Calculated properties

chromium carbide Cr₂C in R-3m, no. 166, P atom occupying a C lattice site, dopant: P, 25% / HSE12s / DOS within ~0.4 eV of EF 0.421 states/eV per atom
Ta2WAl in P4/mmm / DFT-PBEsol / DOS within ~0.4 eV of EF 0.591 states/eV per atom
tin zirconium niobium sulfide SnZrNb₂S₈ in P3m1, no. 156, Al atom occupying a Sn lattice site, 1 of 4 replaced / rVV10 / DOS within ~0.4 eV of EF 0.452 states/eV per atom
TaRe3S4Te4 in R3m, As substituting for Te (next to 3 Re), 1 in 16 / DFT (LDA) / DOS within ~0.4 eV of EF 0.410 states/eV per atom
intermetallic Pt₂Pd₁₃ in P-1, no. 2 / HISS / DOS within ~0.4 eV of EF 1.198 states/eV per atom
Mo3Rh5 in Amm2, W substituting for Mo (site 3 of 3), 1 in 12 / optB88-vdW / DOS within ~0.4 eV of EF 0.781 states/eV per atom
Ag12Zn3Sn in P4/mmm / DFT (LDA) / DOS within ~0.4 eV of EF 0.287 states/eV per atom
B2 TiRu in Pm-3m, no. 221 / optPBE-vdW / DOS within ~0.4 eV of EF 0.319 states/eV per atom
VMo₃Ge₅Si₃ in Pm, no. 6, Sb atom occupying a Ge lattice site (site 1 of 5), 1 of 10 replaced / N12 / DOS within ~0.4 eV of EF 0.223 states/eV per atom
intermetallic Nb₁₂Pd₃In in Pmmm, no. 47 / DFT-HSE06 / DOS within ~0.4 eV of EF 0.841 states/eV per atom
ruthenium cobalt nickel silicide RuCoNi₂Si₈ in I4/mmm, no. 139, neutral Ni on the Si site (site 2 of 2), 24 atoms per supercell / mBEEF / DOS within ~0.4 eV of EF 0.365 states/eV per atom
InGaNAs in Pmm2, no. 25, neutral interstitial Ga, 32 atoms per supercell / r²SCAN+SOC / DOS within ~0.4 eV of EF 0.144 states/eV per atom
AlB2 in P6/mmm, O substituting for B, 6.25% O / DFT-HSE06 / DOS within ~0.4 eV of EF 0.108 states/eV per atom
B2 FeSi, Sn atom occupying a Fe lattice site, dopant: Sn, 12.5% / DFT-r2SCAN / DOS within ~0.4 eV of EF 0.478 states/eV per atom / electron spin polarization in an energy window around EF 20.55 % / total spin magnetic moment of the cell 5.92 μ_B / maximum spin magnetic moment on a single atom 1.242 μ_B
MnVSe3 in Pm, neutral Se vacancy (next to 3 Mn and 1 V), 30-atom cell / DFT-r2SCAN (remark: doubtful: the cells may be in different spin or electronic states, so their differences needn't come from the stated change) / DOS within ~0.4 eV of EF 0.448 states/eV per atom / total spin magnetic moment of the cell 0.009 μ_B
manganese hafnium arsenide MnHfAs₂ in P-3m1, no. 164 / DFT-HSE06 / DOS within ~0.4 eV of EF 0.240 states/eV per atom / electron spin polarization in an energy window around EF 24.56 % / maximum spin magnetic moment on a single atom 4.419 μ_B
MnFe3Co4Ni8 in Pmm2, Cu substituting for Ni (site 1 of 8), 6.25% Cu / DFT-r2SCAN / DOS within ~0.4 eV of EF 0.594 states/eV per atom / electron spin polarization in an energy window around EF -55.10 % / total spin magnetic moment of the cell 48.04 μ_B / maximum spin magnetic moment on a single atom 3.546 μ_B
AgCu3 in P4/mmm, Zn substituting for Ag, 12.5% Zn / DFT-PBEsol / DOS within ~0.4 eV of EF 0.287 states/eV per atom
intermetallic LiMg₃W₂Pd₁₈ in I4mm, no. 107 / DFT-HSE06 / DOS within ~0.4 eV of EF 0.426 states/eV per atom / alloy formation enthalpy from the P4/mmm parent compounds Mg₂WPd₉ and Li₂WPd₉ 2.471 meV per atom
platinum cobalt oxide PtCoO₂ in R-3m, no. 166, Au atom occupying a Co lattice site, 1 of 7 replaced / DFT-HSE06 / DOS within ~0.4 eV of EF 0.083 states/eV per atom / electron spin polarization in an energy window around EF -1.41 % / total spin magnetic moment of the cell 2.035 μ_B / maximum spin magnetic moment on a single atom 0.912 μ_B
Y5Si3 in P63/mcm, Ba substituting for Y (15-fold site), 1 in 20 / DFT-PBEsol / DOS within ~0.4 eV of EF 0.702 states/eV per atom
Ge in R-3m / DFT-PBEsol (remark: doubtful: the k-mesh, or the interpolation on it, may be too coarse) / DOS within ~0.4 eV of EF 0.527 states/eV per atom
HfGe2 in C2/c, Zr substituting for Hf, 1 in 10 / r²SCAN+SOC / DOS within ~0.4 eV of EF 0.268 states/eV per atom
VMoGe4 in Cmme / DFT-HSE06 / DOS within ~0.4 eV of EF 0.294 states/eV per atom / G_Hill 133.4 GPa / E_Hill 318.0 GPa / Poisson's ratio from the Hill-averaged bulk and shear moduli 0.191 / polycrystalline longitudinal sound velocity 6.486 km s⁻¹ / aggregate shear-wave velocity VS 4.007 km s⁻¹